{"formula": "Mo diffusion along the coincidence interface of Ru(0001) with Ta-terminated WC-type TaN(0001)", "case": "matched at 16:13 surface cells, rotated by 13.9°, TaN strained by 2.2% and 2.2%", "xc": "GGA-PBEsol", "remark": "the same calculation in r2SCAN missed its lab check; an idealized interface; metastable, as the host can rebuild around the defect", "migration energy of the substitutional molybdenum–ruthenium vacancy complex along [2-1-10] [eV]": 2.86, "migration energy of the substitutional molybdenum–ruthenium vacancy complex along [01-10] [eV]": 2.86}